{"compound": "CuRuO4", "space_group": "Pnc2", "method": "r²SCAN", "modulus of elasticity in shear [GPa]": 83, "Young's modulus E [GPa]": 217}
{"compound": "TiSnF6", "space_group": "Fm-3m", "method": "HSE06", "calculated bandgap energy [eV]": 3.92}
{"compound": "NdTh8", "space_group": "I4/mmm", "method": "r²SCAN", "remark": "4f moments left out", "magnetic moment per atom [μ_B/atom]": 0.00}
{"compound": "LiBeAsO4", "space_group": "R3", "method": "r²SCAN", "formation enthalpy [eV atom⁻¹]": -2.13}